{"compound": "Y4C5 (110) (Pbam) with a Ni3Se2 (01-12) (R32) overlayer", "method": "r2SCAN+rVV10", "ideal work of separation [J m-2]": 1.72, "minimum atom–atom distance between film and substrate [Å]": 1.78, "ΔΦ (Ni3Se2 relative to Y4C5) [eV]": 1.31}
{"compound": "2D heterostructure HgI2/PbBi2Te4", "method": "r2SCAN+rVV10 with HSE06 band edges", "conduction band offset of HgI2 with respect to PbBi2Te4 [eV]": 1.08}
{"compound": "GaSb (110) (F-43m)/Cu2O (110) (Pn-3m) heterojunction", "method": "r2SCAN+rVV10 with HSE06 band edges", "valence band offset of GaSb with respect to Cu2O [eV]": 1.02, "conduction band offset of GaSb with respect to Cu2O [eV]": -0.315}
{"compound": "AlN (10-10) (P63mc)/PbI2 (0001) (P63mc) [4H polytype] heterojunction", "method": "r2SCAN+rVV10 with HSE06 band edges", "valence band offset of AlN with respect to PbI2 [eV]": 0.187, "conduction band offset of AlN with respect to PbI2 [eV]": 3.63}
{"compound": "Zr2InN (0001) (P63/mmc) with an AlB2 (0001) (P6/mmm) overlayer", "method": "r2SCAN+rVV10", "ideal work of separation [J m-2]": 5.19, "minimum atom–atom distance between film and substrate [Å]": 2.30, "ΔΦ (AlB2 relative to Zr2InN) [eV]": 1.42}
{"compound": "As2Pd2Pr(105)", "space_group": "I4/mmm", "method": "PBEsol", "surface energy σ [J m-2]": 0.9}
{"compound": "Fm-3m LaTe(100) on Pna21 CdP2(010)", "method": "r2SCAN+rVV10 with HSE06 band edges", "remark": "this method failed a lab check: a barrier's change between two metals on one substrate", "barrier height Φ_Bn [eV]": 1.01, "barrier height Φ_Bp [eV]": 1.11}
{"compound": "Ge/SiGe (84.375% Ge) heterostructure on a (110) Ge substrate", "method": "HSE06 with spin–orbit coupling", "conduction band offset of Si0.15625Ge0.84375 with respect to Ge [eV]": -0.0404, "valence band offset of Ge with respect to Si0.15625Ge0.84375 [eV]": 0.109, "calculated band gap of Ge [eV]": 0.716, "calculated band gap of Si0.15625Ge0.84375 [eV]": 0.785}
{"compound": "C (110) (Fd-3m)/Cu2O (110) (Pn-3m) heterojunction", "method": "r2SCAN+rVV10 with HSE06 band edges", "valence band offset of C with respect to Cu2O [eV]": -0.429, "conduction band offset of C with respect to Cu2O [eV]": 2.92}
{"compound": "InP (110) (F-43m) with a Zn3P2 (100) (P42/nmc) overlayer, lattice match 2", "method": "r2SCAN+rVV10", "ideal work of separation [J m-2]": 1.49, "minimum atom–atom distance between film and substrate [Å]": 2.26, "dipole-induced potential shift at the interface [eV]": -0.0148}
{"compound": "GaN (110) (F-43m)/InSb (110) (F-43m) heterojunction", "method": "r2SCAN+rVV10 with HSE06 band edges", "valence band offset of GaN with respect to InSb [eV]": -1.85, "conduction band offset of GaN with respect to InSb [eV]": 0.940}
{"compound": "W (111) (Im-3m) on a Si (111) (Fd-3m) substrate, lattice match 2", "method": "r2SCAN+rVV10 with HSE06 band edges", "remark": "this method failed a lab check: a barrier's change between two metals on one substrate", "barrier height Φ_Bn [eV]": 0.216, "barrier height Φ_Bp [eV]": 0.899, "expt.": "W on Si: Schottky barrier for electrons 0.68 eV (n-type), Schottky barrier for holes 0.45 eV (p-type Si)"}